Computed values

LDA gives a two-dimensional (2D) nanosheet of Sn2Ge2S3Te (remark: doubtful) an ionization potential of 4.84 eV. PBE predicts that a two-dimensional (2D) nanosheet of Sn2PtSSe5 (biaxially strained in plane by +3%) (remark: doubtful) has an ionization potential of 5.89 eV. PBE+D3(BJ) gives a two-dimensional (2D) nanosheet of Sn2SO (biaxially strained in plane by +2%) (remark: doubtful) an ionization potential of 5.12 eV. PBE predicts that a two-dimensional (2D) nanosheet of HfTiAs2Br2 (biaxially strained in plane by +2%) (remark: doubtful) has an ionization potential of 5.32 eV. HSE06+D4 gives a sheet of Bi2Te3 (+1.5% biaxial strain in its plane) an ionization potential of 5.91 eV. PBE gives a two-dimensional (2D) nanosheet of hafnia (HfO2) (biaxially strained in plane by +1.2%) an ionization potential of 7.75 eV. PBE predicts that a two-dimensional (2D) nanosheet of SnGeSb4Te8 (uniaxial strain of +2% parallel to the shortest primitive vector) has an ionization potential of 4.84 eV. PBEsol gives a two-dimensional (2D) nanosheet of bismuth(III) selenide (Bi2Se3) (biaxially strained in plane by +3.2%) an ionization potential of 5.71 eV. PBEsol gives a two-dimensional (2D) nanosheet of MoSeTe an ionization potential of 5.04 eV. LDA predicts that a two-dimensional (2D) nanosheet of Ge2SSe (uniaxial strain of +1% parallel to the shortest primitive vector) has an ionization potential of 4.57 eV. PBE predicts that a sheet of TiSeTe (remark: doubtful) has an ionization potential of 5.15 eV. PBE+D3 predicts that a sheet of Al5Ga3Te4Se4 (+1.6% biaxial strain in its plane) (remark: doubtful) has an ionization potential of 5.31 eV. optB88-vdW gives a sheet of Sc2SeTe2 (remark: doubtful) an ionization potential of 5.64 eV. PBE predicts that a two-dimensional (2D) nanosheet of Zn2SnBr6 has an ionization potential of 6.34 eV. PBE gives a two-dimensional (2D) nanosheet of GeSnSSe3 (lattice parameters set to TiSnSSe3 values) (remark: doubtful) an ionization potential of 5.64 eV. LDA predicts that a two-dimensional (2D) nanosheet of platinum ditelluride (PtTe2) has an ionization potential of 4.94 eV. HSE06@PBE gives a two-dimensional (2D) nanosheet of WMoO6 (+1% in-plane uniaxial strain perpendicular to the shortest lattice vector) (remark: doubtful) an ionization potential of 9.96 eV. LDA predicts that a two-dimensional (2D) nanosheet of NbWReS6 has an ionization potential of 5.98 eV. PBEsol gives a two-dimensional (2D) nanosheet of BiSb5Se9 (+0.8% in-plane uniaxial strain perpendicular to the shortest lattice vector) an ionization potential of 5.47 eV. HSE06@PBE gives a two-dimensional (2D) nanosheet of ZnSn5O6 (remark: doubtful) an ionization potential of 5.81 eV. HSE06@PBE gives a two-dimensional (2D) nanosheet of GeBi2Te4 (remark: doubtful) an ionization potential of 4.87 eV. LAK gives a two-dimensional (2D) nanosheet of Sb4Se3Te3 (ε = +2.25% along the shortest lattice translation, zero transverse strain) an ionization potential of 5.29 eV. PBEsol predicts that a two-dimensional (2D) nanosheet of gallium selenide (GaSe) (biaxially strained in plane by +4%) has an ionization potential of 5.72 eV. r²SCAN gives a two-dimensional (2D) nanosheet of WMoS3Se (-1.6% in-plane uniaxial strain perpendicular to the shortest lattice vector) (remark: doubtful) an ionization potential of 6.04 eV.